* B$_{3}$NPAs in P3m1: GGA-PBEsol (remark: doubtful: the gap is so narrow that the bands may be inverted) hole effective mass (harmonic mean over directions) 0.281 m₀